Computed values

r2SCAN+rVV10 predicts that Zr₂TiSnS₈ [C2/m] (C2/m order with 33% unlike pairs) (remark: doubtful: it includes the strain energy of another functional's geometry) has a total energy minus that of the C2/m configuration in which 67% of pairs are unlike of -21.16 meV/atom.